Simulation summary

At the HSE06 level, near-interface Si dangling bond (back-bonds: 2 Si, 1 O) + Br, HfO2/SiO2/Si(001) (bottom interface Si(001)/SiO2, no. 4, 0.5 Å on the Si side) (remark: one site in one model; the site was built around H, so may be tight; a lower structure may be missing; its depth differs with its charge; not checked against measurements) shows a binding energy (positive if bound) relative to a free Br atom (charge 0 before and after) of 3.66 eV, a binding energy (positive if bound) relative to a free Br atom (Fermi level at the VBM of Si) of 3.42 eV, a binding energy (positive if bound) relative to a free Br atom (Fermi level at mid-gap of Si) of 3.66 eV and a binding energy (positive if bound) relative to a free Br atom (Fermi level at the CBM of Si) of 3.63 eV.